## pristine p(2×2)-reconstructed Si(100) with buckled dimers, surface Si atom (bonded to 3 Si, and to Si of the adsorbate; 0.2 Å below the adsorbate-free surface's top heavy atom) beside reacted SiMe3(OH) (split into C3H9Si (on Si) and OH (on Si)), coverage = 0.85/nm2
r2SCAN+rVV10 results
remark: other products may be lower
minimum Si–Si bond length: 2.36 Å
maximum bond distance r_max(Si–Si): 2.41 Å
length of the Si–Si bond to the adsorbate: 2.35 Å